C1 Fe2 V1 [Pna2₁] by r2SCAN+rVV10 (remark: doubtful) -> atomic volume 9.9 A^3/atom